Calculated properties

r²SCAN predicts that spinel Sc<sub>2</sub>MnS<sub>4</sub> (remark: not the ground state) has a length of lattice vector a of 10.61 Å. In experiments on it, a = 10.623 Å (spinel).
r²SCAN gives the (10-11) facet of Y<sub>2</sub>Pd<sub>4</sub>Sn (space group R-3m) (film thickness 3.9 Å) a D(E) averaged from about 0.2 eV below to about 0.2 eV above E<sub>F</sub> of 0.507 states/eV per atom.